First-principles data

binary-encounter-Bethe (BEB) theory on G0W0 levels//ωB97X-D3(BJ) run on gaseous SnMe2(OH)2, name: dihydroxodimethyltin (remark: not checked against measurements) finished: electron-impact ionization rate coefficient (Maxwellian electrons, kT = 2 eV) = 2.3e-16 m³/s, electron-impact ionization rate coefficient (Maxwellian electrons, kT = 3 eV) = 2.2e-15 m³/s, electron-impact ionization rate coefficient (Maxwellian electrons, kT = 5 eV) = 1.6e-14 m³/s, electron-impact ionization rate coefficient (Maxwellian electrons, kT = 10 eV) = 9.2e-14 m³/s